Calculated properties

At the r2SCAN level, cubic MgRhPtAl (space group No. 216) shows a states at Fermi level with spin-orbit coupling of 0.39 per eV per atom and a cohesive energy with spin-orbit coupling of 4.88 eV/atom. At the r2SCAN+SOC level, monoclinic Ba2SiTe4 (space group No. 11) shows a valence spin splitting of 0.00 meV, a valence spin splitting coefficient α of 0.00 eV Å, a conduction spin splitting of 0.00 meV and a conduction spin splitting coefficient α of 0.00 eV Å. At the r2SCAN level, orthorhombic LaIr2P (space group No. 63) shows a mean Bader charge (La) of 1.60 e, a mean Bader charge (Ir) of -0.72 e and a mean Bader charge (P) of -0.16 e. At the r2SCAN level, rhombohedral Sc4Ir2PdGa (space group No. 166) shows an interband ε2 (0.5 eV) of 58, an interband ε2 (0.75 eV) of 49, an interband ε2 (1 eV) of 31, an interband ε2 (1.25 eV) of 17, an interband ε2 (1.5 eV) of 10 and an interband ε2 (2 eV) of 7.4. According to r2SCAN shifted to the HSE06 gap, orthorhombic Zn2(AsO4)(OH) (space group No. 58) has a refractive index at 589 nm (along a) of 1.73, a refractive index at 589 nm (along b) of 1.76 and a refractive index at 589 nm (along c) of 1.74. Experiment gives it a refractive index of 1.742 (adamite, at 589 nm, biaxial crystal). At the r2SCAN level, rhombohedral Li3YS3 (space group No. 148) shows a nearest neighbours (Li–S) of 2.42 Å and a nearest neighbours (Y–S) of 2.73 Å. According to r2SCAN+rVV10, orthorhombic Ba2BiMnS5 (space group No. 36) has a distance to the next valence band of its spin of 0.00 eV. At the r2SCAN level, orthorhombic CuZnF4 (space group No. 65) shows an electron mass (along c) of 2.9 m_e, an electron mass (along b) of 4.9 m_e and an electron mass (along a) of 4.9 m_e. According to r2SCAN, tetragonal CaZrRh2 (space group No. 123) has a resistivity times mean free path along worst axis of 22.9 ×10⁻¹⁶ Ω m². At the r2SCAN level, rhombohedral La3ScIr8 (space group No. 160) shows an electrons per atom (filled shells, Ir 5d) of 7.9 and a band centre from the Fermi level (filled shells, Ir 5d) of -2.83 eV. According to r2SCAN, monoclinic PuTaO6 (space group No. 12) has an energy above hull of 190 meV/atom, a cohesive energy of 6.06 eV/atom, a density of 7.38 g/cm³ and a formation energy with spin-orbit coupling of -2.612 eV/atom. At the r2SCAN level, Ti3CrRh2 (space group P4/mmm) shows a wavelength (dip in reflectance) of 550 nm and a reflectance (dip in reflectance) of 49 %. According to r2SCAN, tetragonal Pt4GaSb (space group No. 123) has a nearest neighbours (Pt–Ga) of 2.54 Å and a nearest neighbours (Pt–Sb) of 2.69 Å. According to r2SCAN, Sc3Ni4Sn2Si2 (space group Immm) has a permittivity at 633 nm (ε1) of 8.4 and a permittivity at 633 nm (ε2) of 19. According to r2SCAN+rVV10, monoclinic CsAg3Se2 (space group No. 12) has a mean Bader basin volume (Cs) of 36.8 Å³, a mean Bader basin volume (Ag) of 19.4 Å³ and a mean Bader basin volume (Se) of 29.2 Å³. At the r2SCAN level, monoclinic Y2ScHfAs4 (space group No. 10) shows a states at Fermi level with spin-orbit coupling of 0.22 per eV per atom.